Calculations on the SnS-type GeSe monolayer (at +4% strain along the zigzag axis with the other axis held, uniform polarization reversal at fixed lattice) with DFT-PBEsol (remark: not checked against measurements) yield a switching barrier Eb of 2.06 meV per 4-atom cell. Calculations on the SnS-type SnTe monolayer (at +4% strain along the armchair axis with the other axis held, uniform polarization reversal at fixed lattice) with DFT (r2SCAN) (remark: not checked against measurements) yield a switching barrier Eb of 97.71 meV per 4-atom cell. With DFT (LDA), we obtain for an SnS-type monolayer of GeS (at +4% strain along the zigzag axis with the other axis held, uniform polarization reversal at fixed lattice) (remark: not checked against measurements) a switching barrier Eb of 38.71 meV per 4-atom cell. Calculations on the SnS-type SnSe monolayer (at +4% strain along the armchair axis with the other axis held, uniform polarization reversal at fixed lattice) with r²SCAN+rVV10 (remark: not checked against measurements) yield a switching barrier Eb of 132.44 meV per 4-atom cell. Calculations on SnS-type monolayer SnS (at +2% strain along the zigzag axis with the other axis held, uniform polarization reversal at fixed lattice) with DFT-PBEsol (remark: not checked against measurements) yield a switching barrier Eb of 0.16 meV per 4-atom cell.